Relaxed structures from a DFT study of S on Ge's site next to Sn on Ge's site in Ge (Fd-3m)

They can include metastable forms and reference structures, such as a clean host or a free molecule. Learned potentials proposed many of the starting structures, and made any amorphous part.

A periodic cell (Ge254SSn, charge +2), relaxed in r2SCAN:
256
Lattice="-11.352 11.352 11.352 11.352 -11.352 11.352 11.352 11.352 -11.352" pbc="T T T"
Ge 9.919 9.936 -7.099
Ge 7.097 12.758 -7.099
Ge 14.19 5.672 -5.673
Ge 11.358 8.518 -5.68
Ge 8.516 11.355 -5.67
Ge 5.679 14.197 -5.68
Ge 12.768 4.257 -4.257
Ge 4.262 7.101 -4.264
Ge 9.932 7.099 -4.263
Ge 15.606 7.094 -4.256
Ge 7.093 9.933 -4.256
Ge 4.255 18.445 -4.256
Ge 12.769 9.917 -4.237
Ge 9.93 12.769 -4.246
Ge 7.078 15.608 -4.237
Ge 5.709 5.688 -2.869
Ge 8.519 2.84 -2.839
Ge 11.352 5.679 -2.841
Ge 17.02 5.672 -2.836
Ge 8.519 8.519 -2.841
Ge 14.191 8.502 -2.825
Ge 5.68 11.359 -2.841
Ge 2.84 14.191 -2.841
Ge 5.663 17.03 -2.825
Ge 4.313 4.262 -1.452
Ge 12.767 1.421 -1.417
Ge 9.935 4.259 -1.421
Ge 15.597 4.258 -1.42
Ge 7.103 7.099 -1.421
Ge 12.767 7.09 -1.414
Ge 4.26 9.943 -1.421
Ge 9.933 9.934 -1.416
Ge 1.42 12.774 -1.421
Ge 7.094 12.772 -1.416
Ge 4.251 15.606 -1.414
Ge 1.419 18.436 -1.42
Ge 2.917 5.756 -0.125
Ge 2.845 -0.011 0.043
Ge 8.519 -0.002 0.003
Ge 5.694 2.839 0.002
Ge 11.35 2.84 0.002
Ge 17.008 2.837 -0.001
Ge 8.519 5.678 -0.002
Ge 14.184 5.675 0.004
Ge 0 8.533 0.002
Ge 5.687 8.526 -0.008
Ge 11.351 8.514 0.001
Ge 2.839 11.358 -0.002
Ge 8.516 11.355 -0.001
Ge 0.001 14.19 0.002
Ge 5.675 14.19 0.001
Ge 2.836 17.023 0.004
Ge 12.768 -1.42 1.419
Ge 18.441 -1.424 1.431
Ge 4.313 1.386 1.425
Ge 9.935 1.417 1.422
Ge 15.597 1.417 1.421
Ge 7.107 4.259 1.421
Ge 12.767 4.259 1.422
Ge 18.413 4.26 1.423
Ge 4.272 7.111 1.424
Ge 9.934 7.096 1.42
Ge 15.601 7.097 1.419
Ge 1.419 9.946 1.421
Ge 7.099 9.939 1.42
Ge -1.422 12.774 1.422
Ge 4.257 12.773 1.42
Ge 1.42 15.606 1.422
Ge -1.422 18.436 1.421
Ge 4.258 18.441 1.419
Ge 1.421 21.252 1.423
Ge 21.219 1.354 1.463
Sn 1.457 4.296 1.458
Ge 14.19 -2.835 2.834
Ge 0.042 -0.011 2.846
Ge 11.352 -0.004 2.842
Ge 17.02 0.002 2.835
Ge 8.519 2.835 2.841
Ge 14.184 2.842 2.837
Ge 5.68 5.671 2.833
Ge 11.349 5.678 2.841
Ge 2.832 8.519 2.833
Ge 8.511 8.511 2.835
Ge 14.185 8.517 2.84
Ge -0.004 11.358 2.841
Ge 5.672 11.35 2.835
Ge 11.349 11.35 2.833
Ge -2.843 14.191 2.842
Ge 2.839 14.188 2.841
Ge 8.511 14.188 2.833
Ge 0.003 17.023 2.837
Ge 5.678 17.024 2.84
Ge 5.709 -0.032 2.851
Ge 2.917 2.713 2.918
Ge 17.012 5.688 2.85
Ge -0.127 5.756 2.918
Ge 2.848 19.851 2.85
Ge 4.262 -1.427 4.264
Ge 9.932 -1.425 4.262
Ge 15.606 -1.419 4.257
Ge 1.423 1.386 4.315
Ge 7.103 1.417 4.262
Ge 12.767 1.424 4.253
Ge -1.454 4.262 4.315
Ge 4.272 4.261 4.274
Ge 9.934 4.257 4.258
Ge 15.601 4.257 4.26
Ge -4.266 7.101 4.264
Ge 1.422 7.111 4.274
Ge 7.093 7.094 4.257
Ge 12.771 7.097 4.259
Ge -1.422 9.942 4.262
Ge 4.255 9.933 4.257
Ge 9.932 9.93 4.251
Ge 1.418 12.773 4.258
Ge 7.091 12.771 4.251
Ge -1.415 15.606 4.253
Ge 4.258 15.61 4.259
Ge -4.258 18.445 4.257
Ge 1.418 18.441 4.259
Ge 5.68 -2.845 5.682
Ge 11.358 -2.843 5.68
Ge 17.032 -2.833 5.669
Ge 2.849 -0.032 5.711
Ge 8.519 -0.003 5.681
Ge 14.191 0.012 5.665
Ge 0 2.839 5.696
Ge 5.687 2.83 5.688
Ge 11.351 2.838 5.676
Ge -2.871 5.688 5.711
Ge 2.832 5.671 5.681
Ge 8.511 5.672 5.673
Ge 14.185 5.677 5.679
Ge -0.009 8.526 5.688
Ge 5.67 8.509 5.672
Ge 11.344 8.513 5.676
Ge 8.502 11.341 5.662
Ge -2.842 11.359 5.681
Ge 2.833 11.35 5.673
Ge -5.682 14.197 5.68
Ge -0.001 14.19 5.676
Ge 5.674 14.183 5.676
Ge -2.827 17.03 5.665
Ge 7.089 -7.083 7.09
Ge 9.919 -4.261 7.099
Ge 7.093 -1.418 7.095
Ge 12.769 -1.4 7.08
Ge 4.26 1.417 7.105
Ge 9.933 1.422 7.096
Ge 15.612 1.419 7.089
Ge 1.419 4.258 7.109
Ge 7.1 4.258 7.101
Ge 12.77 4.255 7.095
Ge -1.422 7.099 7.105
Ge 4.255 7.094 7.095
Ge 9.932 7.088 7.092
Ge -4.257 9.932 7.095
Ge 1.419 9.939 7.101
Ge 7.089 9.928 7.091
Ge -7.1 12.758 7.099
Ge -1.418 12.772 7.096
Ge 4.249 12.771 7.093
Ge 9.928 12.767 7.065
Ge -4.239 15.608 7.08
Ge 14.197 -8.471 8.503
Ge 11.394 -5.668 8.503
Ge 8.516 -2.832 8.517
Ge 14.201 -2.803 8.483
Ge 0.001 -0.002 8.521
Ge 5.679 -0.003 8.521
Ge 11.353 0.006 8.513
Ge -2.841 2.84 8.521
Ge 2.839 2.835 8.521
Ge 8.516 2.837 8.517
Ge -0.004 5.679 8.521
Ge 5.672 5.672 8.513
Ge 11.349 5.67 8.513
Ge -2.842 8.519 8.521
Ge 2.833 8.511 8.513
Ge 8.502 8.499 8.503
Ge 14.185 8.507 8.516
Ge 5.66 11.341 8.503
Ge 11.31 11.329 8.492
Ge -5.672 11.355 8.517
Ge -0.002 11.355 8.517
Ge 8.49 14.149 8.492
Ge 2.831 14.188 8.513
Ge 9.866 -7.051 9.868
Ge 7.097 -4.261 9.92
Ge 12.775 -4.199 9.9
Ge 4.26 -1.425 9.934
Ge 9.93 -1.408 9.932
Ge 1.42 1.417 9.936
Ge 7.094 1.421 9.935
Ge -1.422 4.259 9.936
Ge 4.257 4.257 9.935
Ge 9.934 4.254 9.935
Ge -4.264 7.099 9.934
Ge 1.418 7.096 9.935
Ge 7.091 7.088 9.934
Ge -7.1 9.936 9.92
Ge -1.418 9.934 9.935
Ge 4.249 9.93 9.934
Ge 9.928 9.902 9.929
Ge -4.248 12.769 9.932
Ge 7.063 12.767 9.929
S 11.269 -8.596 11.271
Ge 5.674 8.513 11.346
Ge 8.49 11.329 11.311
Ge 8.502 -5.668 11.395
Ge 5.679 -2.843 11.36
Ge 2.84 -0.004 11.354
Ge 8.511 0.006 11.355
Ge 0.001 2.84 11.352
Ge 5.675 2.838 11.352
Ge -2.843 5.679 11.354
Ge 2.839 5.679 11.351
Ge 8.511 5.67 11.35
Ge -5.682 8.518 11.36
Ge -0.001 8.514 11.352
Ge 11.35 8.495 11.351
Ge 2.831 11.35 11.35
Ge 9.898 -4.199 12.777
Ge 1.418 -1.42 12.769
Ge 7.078 -1.4 12.771
Ge -1.418 1.421 12.769
Ge 4.251 1.424 12.769
Ge -4.259 4.257 12.769
Ge 1.42 4.259 12.768
Ge 7.093 4.255 12.771
Ge -1.415 7.09 12.769
Ge 4.258 7.097 12.773
Ge -4.239 9.917 12.771
Ge 8.502 -8.471 14.198
Ge 8.481 -2.803 14.203
Ge 5.663 0.012 14.192
Ge 2.836 2.842 14.185
Ge 0.003 5.675 14.185
Ge 5.678 5.677 14.186
Ge -2.827 8.502 14.192
Ge 8.515 8.507 14.187
Ge 4.255 -1.419 15.607
Ge 1.419 1.417 15.599
Ge 7.088 1.419 15.614
Ge -1.422 4.258 15.599
Ge 4.258 4.257 15.603
Ge -4.258 7.094 15.607
Ge 1.418 7.097 15.603
Ge 5.668 -2.833 17.034
Ge 2.833 0.002 17.021
Ge -0.002 2.837 17.01
Ge -2.837 5.672 17.021
Ge 2.848 5.688 17.014
Ge 1.43 -1.424 18.442
Ge 1.421 4.26 18.415
Ge 1.461 1.353 21.22

A periodic cell (Ge254SSn, charge +1, net moment 1 μB), relaxed in r2SCAN:
256
Lattice="-11.352 11.352 11.352 11.352 -11.352 11.352 11.352 11.352 -11.352" pbc="T T T"
Ge 8.512 8.511 -8.513
Ge 7.162 12.699 -7.162
Ge 12.771 7.096 -7.093
Ge 9.938 9.929 -7.104
S 5.764 14.279 -5.765
Ge 14.19 5.676 -5.675
Ge 5.675 8.498 -5.675
Ge 11.355 8.512 -5.671
Ge 8.531 11.335 -5.648
Ge 7.094 4.255 -4.257
Ge 4.255 7.085 -4.256
Ge 9.949 7.077 -4.258
Ge 7.13 9.881 -4.254
Sn 4.239 12.754 -4.239
Ge 2.837 2.839 -2.837
Ge 8.514 2.837 -2.838
Ge 5.677 5.671 -2.836
Ge 11.362 5.664 -2.837
Ge 2.844 8.514 -2.844
Ge 8.543 8.481 -2.828
Ge 5.796 11.281 -2.767
Ge 8.531 14.162 -2.821
Ge 2.767 14.31 -2.767
Ge 5.647 17.046 -2.821
Ge 1.418 1.42 -1.419
Ge 4.255 4.256 -1.418
Ge 9.933 4.256 -1.419
Ge 15.608 4.259 -1.426
Ge 1.42 7.098 -1.42
Ge 7.097 7.087 -1.415
Ge 12.772 7.094 -1.421
Ge 4.259 9.921 -1.407
Ge 9.939 9.928 -1.413
Ge 1.407 12.773 -1.407
Ge 7.13 12.768 -1.367
Ge 4.254 15.645 -1.367
Ge 1.413 18.454 -1.414
Ge 2.837 0.004 0.002
Ge 19.865 0.003 -0.004
Ge 0.002 2.843 -0.002
Ge 5.675 2.838 0
Ge 11.349 2.833 -0.003
Ge 17.028 2.839 -0.013
Ge 2.839 5.678 -0.002
Ge 8.516 5.67 0.004
Ge 14.192 5.675 -0.004
Ge 0.002 8.517 -0.003
Ge 5.683 8.504 0.01
Ge 11.358 8.51 0.005
Ge 8.543 11.342 0.033
Ge 2.844 11.358 0
Ge -0.011 14.197 0.01
Ge 5.675 14.189 0.016
Ge 2.828 17.058 0.033
Ge -0.005 19.872 0.005
Ge 1.421 -1.417 1.42
Ge 7.093 -1.418 1.418
Ge -1.414 1.412 1.413
Ge 4.257 1.42 1.419
Ge 9.914 1.42 1.402
Ge 15.606 1.417 1.397
Ge 1.421 4.258 1.417
Ge 7.092 4.256 1.42
Ge 12.767 4.266 1.414
Ge -1.418 7.097 1.417
Ge 4.257 7.091 1.424
Ge 9.931 7.095 1.419
Ge 15.601 7.101 1.413
Ge 1.42 9.935 1.416
Ge 7.097 9.929 1.428
Ge -1.424 12.771 1.424
Ge 4.255 12.77 1.43
Ge 1.415 15.611 1.428
Ge -1.42 18.446 1.419
Ge 0.004 0.003 2.839
Ge 5.674 0.001 2.838
Ge 11.318 -0.01 2.808
Ge 16.999 -0.017 2.82
Ge 2.841 2.84 2.837
Ge 8.509 2.836 2.837
Ge 14.172 2.81 2.82
Ge -2.823 2.857 2.822
Ge 0.005 5.681 2.833
Ge 5.676 5.674 2.841
Ge 11.349 5.675 2.839
Ge -2.833 8.52 2.833
Ge 2.839 8.516 2.836
Ge 8.516 8.511 2.844
Ge 5.677 11.35 2.843
Ge 0.001 11.354 2.836
Ge -2.841 14.191 2.841
Ge 2.835 14.192 2.843
Ge -0.004 17.03 2.844
Ge 2.836 -2.827 2.85
Ge 15.606 -1.471 4.221
Ge 12.718 1.417 4.221
Ge 15.537 4.324 4.19
Ge 12.767 7.101 4.248
Ge 7.093 -4.258 4.259
Ge 4.259 -1.414 4.263
Ge 9.924 -1.423 4.255
Ge 1.426 1.418 4.255
Ge 7.092 1.419 4.257
Ge -1.404 4.256 4.258
Ge 4.258 4.256 4.259
Ge 9.925 4.259 4.255
Ge -4.258 7.11 4.258
Ge 1.421 7.097 4.256
Ge 7.092 7.094 4.258
Ge -1.418 9.936 4.256
Ge 4.255 9.932 4.258
Ge 9.933 9.934 4.259
Ge -4.259 12.772 4.259
Ge 1.417 12.77 4.258
Ge 7.094 12.771 4.259
Ge -1.42 15.607 4.258
Ge 4.257 15.609 4.259
Ge -4.255 18.439 4.255
Ge 14.119 -0.071 5.556
Ge 5.675 -2.838 5.677
Ge 11.341 -2.848 5.669
Ge 2.841 0.002 5.68
Ge 8.508 -0.002 5.674
Ge 0.013 2.839 5.676
Ge 5.675 2.837 5.677
Ge 11.336 2.837 5.677
Ge -2.823 5.692 5.657
Ge 2.841 5.678 5.674
Ge 8.509 5.678 5.678
Ge 14.172 5.694 5.704
Ge -5.676 8.527 5.676
Ge 0.002 8.517 5.671
Ge 5.675 8.514 5.676
Ge 11.349 8.518 5.681
Ge -2.837 11.355 5.674
Ge 2.837 11.351 5.675
Ge 8.514 11.353 5.677
Ge -5.677 14.19 5.677
Ge 0 14.189 5.676
Ge 5.675 14.189 5.676
Ge -2.837 17.023 5.678
Ge 12.769 -7.096 7.096
Ge 4.257 -4.257 7.094
Ge 9.928 -4.261 7.095
Ge 1.423 -1.421 7.095
Ge 7.093 -1.42 7.096
Ge 12.759 -1.43 7.093
Ge -1.397 1.417 7.097
Ge 4.259 1.419 7.096
Ge 9.922 1.418 7.096
Ge 1.426 4.259 7.096
Ge 7.092 4.257 7.095
Ge 12.718 4.293 7.098
Ge -7.098 7.118 7.097
Ge -1.414 7.101 7.103
Ge 4.257 7.095 7.095
Ge 9.914 7.112 7.094
Ge -4.256 9.941 7.096
Ge 1.418 9.933 7.095
Ge 7.089 9.938 7.093
Ge -7.096 12.773 7.096
Ge -1.419 12.772 7.095
Ge 4.256 12.771 7.093
Ge 1.424 15.604 7.093
Ge 7.093 15.608 7.094
Ge -4.19 4.325 7.167
Ge 8.515 -8.512 8.511
Ge 5.678 -5.674 8.511
Ge 11.353 -5.674 8.512
Ge 2.841 -2.839 8.515
Ge 8.516 -2.836 8.512
Ge 0.01 -0.008 8.522
Ge 5.676 -0.001 8.515
Ge 11.352 0.006 8.508
Ge 2.841 2.834 8.512
Ge 8.508 2.84 8.516
Ge 0.004 5.675 8.512
Ge 5.674 5.676 8.513
Ge 11.318 5.706 8.524
Ge -8.523 8.524 8.522
Ge -2.839 8.519 8.512
Ge 2.837 8.513 8.51
Ge 8.501 8.525 8.515
Ge -5.68 11.355 8.512
Ge -0.002 11.351 8.51
Ge 5.672 11.354 8.511
Ge 2.839 14.186 8.511
Ge 9.934 -7.094 9.93
Ge 7.095 -4.255 9.93
Ge 4.257 -1.419 9.933
Ge 9.935 -1.417 9.931
Ge 1.423 1.419 9.935
Ge 7.093 1.418 9.934
Ge -1.414 4.266 9.937
Ge 4.259 4.252 9.928
Ge 9.924 4.259 9.937
Ge -4.249 7.101 9.937
Ge 1.421 7.094 9.932
Ge 7.093 7.096 9.932
Ge -7.096 9.938 9.935
Ge -1.42 9.935 9.932
Ge 4.256 9.931 9.928
Ge 9.932 9.935 9.931
Ge -4.263 12.773 9.928
Ge 1.416 12.771 9.928
Ge 7.096 12.77 9.926
Ge 8.519 -5.671 11.346
Ge 5.68 -2.835 11.35
Ge 2.836 5.664 11.341
Ge -0.005 8.51 11.346
Ge 5.67 8.512 11.349
Ge 2.829 11.344 11.342
Ge -2.851 11.351 11.341
Ge 2.841 -0.001 11.354
Ge 8.516 0.002 11.35
Ge 0.003 2.833 11.354
Ge 5.675 2.837 11.352
Ge -2.84 5.675 11.355
Ge 8.507 5.678 11.355
Ge -5.682 8.518 11.354
Ge 7.094 -7.096 12.756
Ge 1.42 -1.417 12.772
Ge 7.095 -1.416 12.769
Ge -1.403 1.42 12.79
Ge 4.257 1.42 12.771
Ge -4.255 4.259 12.779
Ge 1.419 4.256 12.77
Ge 7.093 4.255 12.772
Ge -7.094 7.112 12.79
Ge -1.42 7.095 12.772
Ge 4.258 7.077 12.754
Ge 1.413 9.928 12.764
Ge 7.103 9.929 12.765
Ge 5.694 -5.66 14.174
Ge 2.84 -2.833 14.191
Ge 0.01 -0.001 14.202
Ge 5.678 0.003 14.189
Ge -2.837 2.836 14.195
Ge 2.838 2.837 14.19
Ge -5.678 5.678 14.195
Ge -0.004 5.67 14.188
Ge 5.674 5.671 14.189
Ge -2.845 8.511 14.188
Ge 2.828 8.481 14.16
Ge 4.256 -1.411 15.607
Ge 1.424 1.421 15.615
Ge -1.42 4.256 15.611
Ge 4.257 4.255 15.609
Ge 1.415 7.087 15.607
Ge 2.839 0.003 17.032
Ge 0 2.838 17.029
Ge -2.841 5.674 17.028
Ge 2.835 5.671 17.026
Ge 1.416 -1.414 18.447
Ge -1.419 1.42 18.446
Ge -0.002 0.004 19.867

A periodic cell (Ge254SSn), relaxed in r2SCAN:
256
Lattice="-11.352 11.352 11.352 11.352 -11.352 11.352 11.352 11.352 -11.352" pbc="T T T"
Ge 12.776 7.096 -7.095
Ge 9.961 9.926 -7.121
Ge 14.192 5.677 -5.674
Ge 11.362 8.511 -5.677
Ge 8.55 11.343 -5.712
Ge 7.093 4.255 -4.256
Ge 4.261 7.089 -4.262
Ge 9.967 7.06 -4.265
Ge 7.196 9.832 -4.338
Ge 4.252 18.439 -4.252
Ge 7.056 15.605 -4.206
Ge 3.019 14.009 -2.946
Ge 8.511 2.837 -2.837
Ge 5.675 5.673 -2.836
Ge 11.372 5.656 -2.836
Ge 8.562 8.465 -2.845
Sn 5.703 11.324 -2.82
Ge 5.621 17.017 -2.787
Ge 2.833 19.861 -2.834
Ge 7.095 1.419 -1.415
Ge 4.256 4.256 -1.415
Ge 9.928 4.26 -1.42
Ge 15.608 4.261 -1.423
Ge 7.09 7.101 -1.424
Ge 12.768 7.1 -1.42
Ge 9.926 9.937 -1.424
Ge 1.437 12.877 -1.425
Ge 4.15 15.591 -1.425
Ge 1.411 18.447 -1.41
Ge 4.102 9.895 -1.342
Ge 7.133 12.925 -1.342
Ge 8.516 -0.001 0.004
Ge 5.679 2.839 0.004
Ge 11.348 2.839 -0.003
Ge 17.03 2.842 -0.009
Ge 2.835 5.676 0.002
Ge 8.508 5.681 0.002
Ge 14.188 5.68 -0.003
Ge -0.007 8.519 0.007
Ge 5.666 8.526 -0.002
Ge 11.346 8.519 0.002
Ge 2.751 11.399 0.035
Ge 8.501 11.362 -0.002
Ge -0.021 14.196 0.023
Ge 5.629 14.276 0.035
Ge 2.831 17.048 0.023
Ge 7.094 -1.416 1.422
Ge 4.258 1.419 1.419
Ge 9.938 1.421 1.423
Ge 15.613 1.414 1.401
Ge 1.417 4.256 1.421
Ge 7.099 4.256 1.425
Ge 12.763 4.265 1.411
Ge 4.253 7.097 1.422
Ge 9.931 7.096 1.42
Ge 15.607 7.09 1.423
Ge 1.391 9.938 1.448
Ge 7.082 9.945 1.421
Ge 12.771 9.928 1.425
Ge -1.433 12.775 1.435
Ge 4.252 12.775 1.42
Ge 1.408 15.62 1.426
Ge -1.416 18.444 1.414
Ge 2.842 -2.827 2.848
Ge 8.515 -2.833 2.841
Ge 0.02 0.001 2.82
Ge 5.677 0.004 2.842
Ge 11.36 -0.002 2.846
Ge 17.039 -0.011 2.804
Ge 2.84 2.84 2.838
Ge 8.523 2.84 2.848
Ge 14.19 2.838 2.812
Ge 0 5.682 2.84
Ge 5.677 5.678 2.839
Ge 11.35 5.677 2.843
Ge 17.029 5.667 2.846
Ge -2.844 8.512 2.841
Ge 2.833 8.519 2.842
Ge 8.51 8.518 2.833
Ge 14.187 8.504 2.848
Ge 5.666 11.361 2.844
Ge 11.35 11.35 2.839
Ge -2.849 14.185 2.848
Ge 2.831 14.196 2.838
Ge -0.003 17.031 2.847
Ge -0.024 11.353 2.859
Ge 15.625 -1.499 4.163
Ge 18.526 1.403 4.163
Ge 7.096 -4.241 4.271
Ge 4.256 -1.41 4.265
Ge 9.931 -1.409 4.261
Ge 1.421 1.421 4.256
Ge 7.097 1.422 4.259
Ge 12.755 1.47 4.257
Ge -1.419 4.257 4.253
Ge 4.257 4.258 4.258
Ge 9.944 4.257 4.271
Ge 15.557 4.273 4.257
Ge 1.418 7.097 4.26
Ge 7.095 7.097 4.257
Ge 12.771 7.084 4.271
Ge -1.435 9.931 4.271
Ge 4.254 9.934 4.26
Ge 9.93 9.932 4.257
Ge -4.267 12.771 4.265
Ge 1.416 12.772 4.258
Ge 7.094 12.773 4.26
Ge -1.421 15.603 4.257
Ge 4.256 15.612 4.258
Ge 14.155 -0.099 5.532
Ge 17.127 2.873 5.533
Ge 17.037 -2.875 5.64
Ge 8.523 -5.662 5.677
Ge 5.676 -2.826 5.685
Ge 11.374 -2.807 5.673
Ge 2.838 0.006 5.68
Ge 8.516 0.01 5.683
Ge 0.001 2.841 5.673
Ge 5.678 2.84 5.677
Ge 11.371 2.878 5.728
Ge -2.87 5.653 5.673
Ge 2.837 5.676 5.676
Ge 8.517 5.68 5.677
Ge 14.15 5.656 5.728
Ge -0.015 8.505 5.677
Ge 5.675 8.515 5.676
Ge 11.347 8.511 5.677
Ge -2.851 11.351 5.685
Ge 2.831 11.351 5.676
Ge 8.512 11.352 5.676
Ge -0.001 14.187 5.678
Ge 5.677 14.196 5.676
Ge -2.836 17.018 5.675
S 16.158 0.87 6.321
Ge 7.099 -7.086 7.094
Ge 12.77 -7.096 7.096
Ge 4.257 -4.253 7.095
Ge 9.948 -4.238 7.096
Ge 1.42 -1.417 7.096
Ge 7.098 -1.411 7.1
Ge 12.774 -1.38 7.146
Ge -1.414 1.415 7.09
Ge 4.259 1.419 7.096
Ge 9.941 1.423 7.1
Ge 1.419 4.257 7.096
Ge 7.099 4.257 7.094
Ge -1.438 7.08 7.096
Ge 4.257 7.094 7.093
Ge 9.937 7.09 7.102
Ge -4.266 9.93 7.1
Ge 1.41 9.928 7.094
Ge 7.095 9.932 7.095
Ge 12.771 9.928 7.094
Ge -7.095 12.769 7.096
Ge -1.423 12.77 7.095
Ge 4.259 12.768 7.092
Ge 1.43 15.597 7.093
Ge 12.829 4.198 7.211
Ge 5.678 -5.67 8.513
Ge 11.338 -5.686 8.512
Ge 14.157 -2.879 8.512
Ge 2.838 -2.836 8.515
Ge 8.522 -2.825 8.516
Ge 0.002 0.001 8.516
Ge 5.677 0.002 8.519
Ge 2.837 2.832 8.509
Ge 8.519 2.843 8.518
Ge -2.798 2.871 8.512
Ge 0.009 5.689 8.512
Ge 5.677 5.673 8.508
Ge 11.359 5.669 8.515
Ge -2.851 8.506 8.516
Ge 2.84 8.517 8.509
Ge 8.515 8.512 8.508
Ge -0.006 11.35 8.513
Ge -5.678 11.35 8.519
Ge 5.676 11.351 8.51
Ge -8.508 14.19 8.509
Ge 2.844 14.183 8.513
Ge 8.51 14.188 8.509
Ge 11.362 0.054 8.565
Ge 9.923 -7.101 9.93
Ge 12.742 -4.277 9.941
Ge 7.098 -4.249 9.928
Ge 4.256 -1.42 9.937
Ge 9.938 -1.407 9.937
Ge 1.419 1.419 9.937
Ge 7.098 1.418 9.932
Ge 4.259 4.245 9.92
Ge -1.399 4.285 9.941
Ge 9.932 4.265 9.942
Ge -4.27 7.089 9.937
Ge 1.424 7.104 9.93
Ge 7.097 7.092 9.924
Ge -7.095 9.929 9.932
Ge -1.428 9.93 9.928
Ge 4.257 9.934 9.927
Ge 9.935 9.931 9.924
Ge -9.921 12.768 9.92
Ge 1.414 12.772 9.928
Ge 7.093 12.771 9.927
Ge 11.372 -8.51 11.328
Ge 8.511 -5.67 11.347
Ge 5.675 2.831 11.347
Ge 2.834 5.656 11.328
Ge -0.007 8.516 11.347
Ge 5.675 8.507 11.335
Ge 2.833 11.35 11.343
Ge -8.507 11.352 11.347
Ge 8.521 11.352 11.335
Ge 5.677 -2.84 11.356
Ge 2.836 -0.003 11.356
Ge 8.513 0.002 11.36
Ge 0 2.84 11.354
Ge -2.844 5.682 11.359
Ge 8.508 5.676 11.35
Ge -5.679 8.515 11.36
Ge 11.351 8.519 11.35
Ge 9.968 -9.941 12.731
Ge 4.265 7.059 12.731
Ge 7.105 9.922 12.746
Ge 7.098 -7.094 12.763
Ge 9.928 -4.256 12.773
Ge 7.092 -1.418 12.774
Ge -1.421 1.423 12.774
Ge 4.256 1.417 12.771
Ge 7.096 4.245 12.763
Ge -4.263 4.284 12.8
Ge 1.419 4.258 12.773
Ge -7.1 7.108 12.787
Ge -1.42 7.099 12.773
Ge -9.921 9.931 12.763
Ge 1.418 9.929 12.763
Ge 8.571 -8.506 14.129
Ge 2.829 8.457 14.129
Ge 5.672 -0.002 14.194
Ge -2.843 2.842 14.194
Ge 2.836 2.836 14.19
Ge -5.678 5.7 14.211
Ge -0.006 5.676 14.192
Ge 5.674 5.655 14.172
Ge 8.518 8.51 14.181
Ge 7.085 -4.255 15.613
Ge 4.253 -1.422 15.611
Ge 1.417 1.418 15.61
Ge -1.421 4.257 15.612
Ge 4.254 4.254 15.608
Ge 1.419 7.095 15.605
Ge 7.101 7.066 15.583
Ge 5.666 -2.841 17.035
Ge 2.835 -0.002 17.029
Ge 0 2.838 17.028
Ge 5.67 2.838 17.032
Ge 2.835 5.675 17.025
Ge -1.419 1.418 18.445
Ge 0.003 -0.001 19.86
